Simulation summary

sodium auride [#225] was studied in r2SCAN, where its calculated minimum direct band gap equals 1.873 eV.
Within HSE06, Cd4 O8 Si1 Sn1 [#82] is found to have a calculated minimum direct band gap of 2.621 eV.
TaIrGe [F-43m] was studied in r2SCAN, where its calculated minimum direct band gap equals 1.991 eV.
Mg1 S1 Se2 Zn2 [#119] was studied in DD-r2SCANH, where its calculated minimum direct band gap equals 3.470 eV.
Al2Te3 [Cc] (at 1 GPa) was studied in TPSSh, where its calculated minimum direct band gap equals 2.172 eV. Experiment gives Al2Te3 (hexagonal, P63mc) at ambient pressure a band gap of 2.3 eV.
Within HSE06+D3(BJ), SnZnSe2 [R3m] is found to have a calculated minimum direct band gap of 0.987 eV and a direction-averaged hole mass mh (harmonic mean) of 0.311 m0.
Hg1 S2 Sn1 [#156] (uniaxially strained by +1.5% along [11-20], zero transverse strain) was studied in LDA, where its calculated minimum direct band gap equals 0.703 eV.
Cs2 Pd3 Se4 [#69] was studied in BEEF-vdW, where its calculated minimum direct band gap equals 1.159 eV.
Al3 As4 In2 P1 [#119] (at 8 gigapascals) was studied in CAM-B3LYP, where its calculated minimum direct band gap equals 4.650 eV.
CaWO4 [I41/a] (-1.5% uniaxial strain along [001]) was studied in HSE06, where its calculated minimum direct band gap equals 5.822 eV, its energy difference ΔE with respect to the unstrained lattice equals 1.016 meV/atom and its uniaxial stress (+ tensile, − compressive) equals -1.668 GPa.
Ag2 Ba1 F8 Ti1 [#10] was studied in HISS, where its calculated minimum direct band gap equals 4.547 eV.
Al2 As1 Ga2 P3 [#156] was studied in r2SCANh, where its calculated minimum direct band gap equals 2.148 eV.